According to r2SCAN, a (100)-oriented Ga$_{4}$GeO$_{4}$ surface (space group I$\bar{4}$) has a surface energy per unit area of 0.58 J/m².